First-principles data

When ordered AlP0.8Sb0.2 (Cm, No. 8) is calculated with DFT (PBEsol) (remark: without LO-TO splitting), the ω_max(Γ) is 431 cm^-1.